First-principles data

| formula | symmetry | case | method | work function φ [eV] |
|---|---|---|---|---|
| Ni2LaP2 | I4/mmm | (100)-oriented surface, 4.0 Å thick layer | PBE | 3.48 |
| IrTiSi2 | P21/m | (010)-oriented surface, 8.0 Å thick layer | PBEsol | 4.85 |
| MoW2Si6 | Fmmm | (110)-oriented surface, 7.8 Å thick layer | PBE | 4.65 |
| NiRuGeSi | P21 | (001)-oriented surface, 9.4 Å thick layer | PBE | 4.52 |